DFT results

[DFT (PBE)] RuNbO4 (Cmmm), -0.8% uniaxial strain along [100]: maximum first-shell O–neighbour separation r_max = 2.047 Å, average transverse strain = 0.206 %
[DFT-LDA] AlInO3 (R3c): atomic volume = 10 A^3/atom
[DFT (PBEsol)] GeSi3 (R3m), at 4 GPa: atomic volume = 20 A^3/atom
[DFT (PBEsol)] NbCuCs₂Se₄ (Fddd), +4.5% uniaxial strain along [001], other dimensions held: mean NN distance = 2.727 Å, minimum first-shell distance around Se = 2.412 Å, maximum first-shell Se–neighbour separation r_max = 2.427 Å